First-principles data

Gallium incorporated on the zirconium sublattice complexed with an oxygen vacancy defect in monoclinic ZrO2 (charge 0, spin 1/2, on the O site with 3 Zr at a mean 2.09 Å, about C1 symmetry, nucleus: Zr with 7 O at 2.06 to 2.29 Å, 3.4 Å from the atom with the most spin) was studied in PBEsol on HSE06 geometries (remark: hardly checked against measurements for such a metal; this charge is never the stable one; the orbital term is left out, and may be large; the isotropic part lacks core polarization), where its Zr-91 spin-dipolar hyperfine constant A_dip (A∥ = A_iso + 2A_dip) equals 0.37 MHz.